YTaO4 (space group P-4m2) by GLLB-SC -> m_h* (harmonic average over directions) 1.518 m_e
Si3GeC2 (space group Cmc21, orthorhombic), uniaxially strained by +1% along [100] by r²SCAN -> m_h* (harmonic average over directions) 0.668 m_e, energy relative to the unstrained structure 1.321 meV/atom, uniaxial stress (tension positive) 3.236 GPa
Sn2SeTe (space group Pmn21, orthorhombic), uniaxially strained by +0.8% along [100] by TASK -> m_h* (harmonic average over directions) 0.200 m_e
GaAl4P2As3 (space group R3m, rhombohedral) by AK13 -> m_h* (harmonic average over directions) 0.344 m_e
C5F2BrI2N (space group P21/c, monoclinic) by rVV10 -> m_h* (harmonic average over directions) 2.657 m_e
BaHfPb2O6 (space group F-43m, cubic) by AM05 (remark: doubtful) -> m_h* (harmonic average over directions) 1.464 m_e
ZnSnSSe (space group P63mc, hexagonal), ε_biax = -1% in the (0001) plane by GLLB-SC -> m_h* (harmonic average over directions) 0.643 m_e
BaAlBO3F2 (space group P63/m, hexagonal), pressure: 4 GPa by r²SCAN (remark: doubtful) -> m_h* (harmonic average over directions) 4.939 m_e
stannite-type CuMn2InSe4 (space group I-42m, tetragonal), uniaxially strained by -0.5% along [110] by r²SCAN (remark: doubtful) -> m_h* (harmonic average over directions) 1.258 m_e
InBN2 (space group P3m1, trigonal), using the GaBN2 cell parameters by r²SCAN -> m_h* (harmonic average over directions) 0.657 m_e
GaAl4P5 (space group I-4m2, tetragonal), using the GaAl4As5 cell parameters by mTASK -> m_h* (harmonic average over directions) 0.362 m_e
CaC2 (space group I4/mmm) by optB88-vdW -> m_h* (harmonic average over directions) 2.849 m_e